Simulation summary

| compound | system | functional | closest O···Pt contact, O of the molecule to Pt of the surface [Å] | closest Cl···Pt contact, Cl of the molecule to Pt of the surface [Å] | closest Mo···Pt contact, Mo of the molecule to Pt of the surface [Å] | height of the precursor's Mo relative to the undisturbed layer's topmost non-H atom [Å] | sum of the Bader net atomic charges over the adsorbed molecule [e] |
|---|---|---|---|---|---|---|---|
| bare Pt(111) | MoO2Cl2 adsorbed on a full inhibitor layer of aniline (bound by aniline → aniline*; 1.8 per nm²), less one molecule per cell,, 1.67 nm² cell | r2SCAN+rVV10 | 2.19 | 2.37 | 2.50 | -0.4 | -0.52 |